Computed values

At the r2SCAN+U level, UNaO3 (Pnma) (T = 300 K) shows a lattice thermal conductivity of 3.8 W/(m K), an isotopically pure lattice thermal conductivity of 3.8 W/(m K), a lattice thermal conductivity at a crystallite size of 100 nm of 3.1 W/(m K), a lattice thermal diffusivity of 1.5 mm²/s, a volumetric heat capacity at constant volume of 2.50 MJ/(m³ K) and an anharmonic phonon linewidth as a percentage of phonon frequency (weighted by heat capacity) of 3.7.
At the HSE06+SOC level, holes in ZnInGaO4 (Cmcm) shows a thermoelectric power (TEP) at 900 K with doping of 1e+18 per cubic centimetre of 820 uV/K, a thermoelectric power (TEP) at 900 K with doping of 1e+19 per cubic centimetre of 621 uV/K, a thermoelectric power (TEP) at 900 K with doping of 1e+20 per cubic centimetre of 423 uV/K and a thermoelectric power (TEP) at 900 K with doping of 1e+21 per cubic centimetre of 226 uV/K.
At the r2SCAN+rVV10 level, Ba6TeS5 (C2/m) (T = 300 K) shows a heat-carrier mean free path (median) of 64 nm, a thermal-conductivity-weighted median phonon group velocity of 1.9 km/s and a median lifetime of heat-carrying phonons of 29 ps.
According to DFT (r2SCAN), MgCu2SiS4 (I-42m) has a minimum Si–S interatomic distance of 2.14 Å, a minimum Cu–S interatomic distance of 2.30 Å and a minimum Mg–S interatomic distance of 2.46 Å.
According to HSE06+SOC, holes in SnHfSrBaO6 (F-43m) has a peak thermoelectric power factor per relaxation time at 300 K of 34 ×10¹⁰ W/(m K² s), a peak thermoelectric power factor per relaxation time at 600 K of 61 ×10¹⁰ W/(m K² s) and a peak thermoelectric power factor per relaxation time at 900 K of 74 ×10¹⁰ W/(m K² s).
At the r2SCAN+rVV10 level, WRb2S4 (Pnma) shows a vibrational free energy F_vib at T = 50 K of 31 meV/atom, a vibrational free energy F_vib at T = 100 K of 24 meV/atom, a vibrational free energy F_vib at T = 200 K of -2 meV/atom, a vibrational free energy F_vib at T = 298 K of -38 meV/atom, a vibrational free energy F_vib at T = 600 K of -190 meV/atom and a vibrational free energy F_vib at T = 1000 K of -452 meV/atom.
At the DFT (r2SCAN) level, C5A3 (Al6Ca5O14) shows a largest electro-optic tensor element r_ij of 0.64 pm/V, a largest EO figure of merit n³r of 3.19 pm/V and a highest n³r normalized by the relative permittivity in the field direction of 0.31 pm/V.
At the PBEsol+SOC level, D023 HfAl3 (I4/mmm) shows an unscreened plasma energy ħω_pl of 4.5 eV, an RMS Fermi speed of 0.67 ×10⁶ m/s, an electronic density of states N(E_F) for both spin directions of 0.29 per eV per atom, a λ of 0.22, a transport electron-phonon coupling constant of 0.22 and a median phonon energy weighted by α_tr²F(ω)/ω of 24 meV.